DFT results

Experimentally, LiNbO3 (R3c) has a refractive index of 2.272 (single crystal, at 700 nm) and a size of the birefringence of 0.0919 (single crystal, at 600 nm).
Task: estimate the BLYP result for ferroelectric LiNbO₃ [R3c] (remark: of the electrons alone, at long wavelengths).
Answer: refractive index 2.27 and linear birefringence 0.0664

Task: estimate the HSEsol result for Bi1 Cs1 Ge1 S4 [P2₁/c].
Answer: formation energy -0.73 eV atom⁻¹